DFT results

With r2SCAN, we obtain for AsNa₂PRb₄ in P6̄m2, no. 187 (on the lattice of K4Na2PAs) (remark: without LO-TO splitting) a highest Γ-point phonon frequency of 191 cm⁻¹. Calculations on In2Ga2STe3 in P3m1 with LDA (remark: without LO-TO splitting) yield a highest Γ-point phonon frequency of 293 cm⁻¹. With PBEsol, we obtain for Ag₂Ca₂La₂S₅Se in Cm, no. 8 (remark: without LO-TO splitting) a highest Γ-point phonon frequency of 289 cm⁻¹. With r2SCAN, we obtain for AlAs₄GaIn₂ in R3m, no. 160 (remark: without LO-TO splitting) a highest Γ-point phonon frequency of 364 cm⁻¹. Calculations on Ge₄SSe₃ in Cm, no. 8 with PET-OMat-S (machine-learned potential) (remark: without LO-TO splitting) yield a highest Γ-point phonon frequency of 302 cm⁻¹. Calculations on CdIn₆W₃Zn₂ in Fmmm, no. 69 (on the lattice of W3Zn2CdAl6) with r2SCAN (remark: without LO-TO splitting) yield a highest Γ-point phonon frequency of 284 cm⁻¹. With LDA, we obtain for SrNiSeO6 in P312 (remark: without LO-TO splitting) a highest Γ-point phonon frequency of 719 cm⁻¹. With r2SCAN, we obtain for LaO₆Pb₂Ta in R3̄, no. 148 (remark: without LO-TO splitting) a highest Γ-point phonon frequency of 763 cm⁻¹.